Formula, Space group, System, Method, Remark, Workfunction [eV]
hexagonal MgYAl, P-62m, "(10-10) face, 19.0 Å film", HSE, -, 3.31
rhombohedral Pb5Se2Te3, R-3m, "(11-20) face, 6.7 Å film", GGA-PBEsol, doubtful, 4.42
ScZrRuIn, P4mm, "(110) surface, 11.4 Å film", LDA, -, 4.31
orthorhombic TaMoSe4, Pmma, "atomically thin sheet, 4 layers", rVV10, -, 5.58
orthorhombic HfZr2N, Immm, "(010) face, 8.8 Å film", HSE, -, 3.33
hexagonal CoWP2, P63/mmc, "(11-20) face, 8.2 Å film", optB86b-vdW, -, 5.07
orthorhombic Cu2SnTe3, Imm2, "(010) face, 12.9 Å film", r²SCAN, -, 4.55
Ru2Co5, -, "(0001)-cut slab, about 14 Å thick ({111} on the underlying cubic axes), with Fe for the outermost Ru", r²SCAN, -, 4.72
orthorhombic MnNi5Zn6, Immm, "(001) face, 16.9 Å film", GGA-PBEsol, -, 4.52
Cu5GaAl2, I4/mmm, "(100) surface, 10.5 Å film", GGA-PBEsol, -, 4.77
Pt8Al, -, "(100)-cut slab, about 8 Å thick ({110} on the underlying cubic axes), with Pd for the outermost Pt", HSE, -, 4.76
orthorhombic Nb5Ru6Pt, Immm, "(001) face, 12.7 Å film", r²SCAN, -, 4.57
monoclinic Mg2La3In4, C2/m, "(110) face, 9.0 Å film", v2-sregTM, -, 3.27
Ta2Pt4Ni3, -, "(001)-cut slab, about 8 Å thick (on the ordered crystal's own axes), with Cu for the outermost Ni", GGA-PBEsol, -, 5.01
monoclinic K2IrCl2Br4, C2/m, "(001) face, 11.7 Å film", vdW-DF-cx, doubtful, 5.84
NbMoS4, -, "Al_Mo defect in a sheet, under +4% of biaxial strain in its plane, 25% Al", r²SCAN+rVV10, -, 6.18
monoclinic W4Mo2C3, Cm, "(010) face, 18.0 Å film", BEEF-vdW, -, 4.74
monoclinic GeSiC, Cm, "(010) face, 9.9 Å film", BEEF-vdW, -, 4.93
hexagonal Hf4ZnInC2, P-6m2, "(11-20) face, 6.5 Å film", HSE, -, 3.30
tetragonal CaRuRhAs2, I-4m2, "(100) face, 8.2 Å film", LDA, -, 4.55
monoclinic Sc3Se2S2, C2/m, "(001) face, 12.8 Å film", mTASK, -, 3.57
hexagonal Sc3Zr, P63/mmc, "(0001) face, 5.1 Å film", HSE, -, 3.71
tetragonal Pd5Ni, P4/mmm, "(110) face, 5.8 Å film", HSE, -, 4.84
La2AgCu, Pmn21, "(100) surface, 7.0 Å film", GGA-PBEsol, -, 3.17